Simulation summary

VFe3O6 (Ima2, No. 46) was studied in r2SCAN+U, where its magnetic moment equals 0.00 μB per atom.